Calculated properties

With r²SCAN, we obtain for Zr₃NbC₄ (space group #166) a volume of 13 Å³/atom.